crystal  space group  case  theory  remark  result
hafnium niobium sulfide (HfNbS4)  P-3m1  under uniaxial strain of +1.6% in the [1-100] direction  SCAN  -  density of states within about 0.4 eV of the Fermi energy 0.358 states/eV per atom
TiNiAl4  F222  -  PBEsol  -  density of states within about 0.4 eV of the Fermi energy 0.749 states/eV per atom
vanadium chromium boride (VCrB2)  Cm  -  LDA  -  density of states within about 0.4 eV of the Fermi energy 0.552 states/eV per atom
TaSn3SSe7  P3m1  under biaxial strain of -0.5% in the (0001) plane  HSE06+D3(BJ)  -  density of states within about 0.4 eV of the Fermi energy 0.155 states/eV per atom; strain energy per atom 0.586 meV atom⁻¹; mean in-plane stress σ∥ (positive = tensile) -0.804 GPa
TaMoNi12Ga2  I4/mmm  -  SG4  -  density of states within about 0.4 eV of the Fermi energy 0.595 states/eV per atom
Co-Ag-Al compound CoAg2Al2  R3m  ferromagnetic  PBEsol  -  density of states within about 0.4 eV of the Fermi energy 0.615 states/eV per atom; near-EF spin polarization -31.36 %; highest spin magnetic moment among all atomic sites 0.970 μ_B
Co-Pd compound CoPd2  Cmcm  moments aligned ↑↑↓↓  r2SCAN  -  density of states within about 0.4 eV of the Fermi energy 0.792 states/eV per atom; highest spin magnetic moment among all atomic sites 2.288 μ_B; relative energy vs. the run started with all spins parallel 80.41 meV per Co atom
Ba-Ga-Sn compound Ba5Ga5Sn  P-6m2  -  PBEsol  -  density of states within about 0.4 eV of the Fermi energy 0.430 states/eV per atom
TaNiPt  C2/m  -  HSE06  doubtful: the average over energy may be far from the value at the Fermi level itself, and can even change the other way  density of states within about 0.4 eV of the Fermi energy 0.291 states/eV per atom
zirconium nickel germanide (Zr4Ni7Ge6)  Im-3m  -  PBEsol  -  density of states within about 0.4 eV of the Fermi energy 0.767 states/eV per atom
Nb-Ir compound Nb5Ir7  Pmm2  -  MS-PBEl  -  density of states within about 0.4 eV of the Fermi energy 0.797 states/eV per atom
scandium titanium nitride (Sc3Ti5N8)  R-3m  -  r2SCAN  -  density of states within about 0.4 eV of the Fermi energy 0.353 states/eV per atom
Ir-Co-Ti compound IrCo6Ti5  Cmmm  -  r2SCAN  -  density of states within about 0.4 eV of the Fermi energy 0.832 states/eV per atom
hafnium titanium telluride (HfTi2Te6)  P-31m  P-31m ordering, 67% unlike pairs  HSE06+D3(BJ)  -  density of states within about 0.4 eV of the Fermi energy 0.275 states/eV per atom
zirconium hafnium chromium nitride (Zr4HfCrN6)  C2/m  -  AM05  -  density of states within about 0.4 eV of the Fermi energy 0.344 states/eV per atom; near-EF spin polarization -9.13 %; highest spin magnetic moment among all atomic sites 1.396 μ_B
zirconium cobalt silicide (Zr3Co4Si4)  Immm  -  PBEsol  -  density of states within about 0.4 eV of the Fermi energy 0.699 states/eV per atom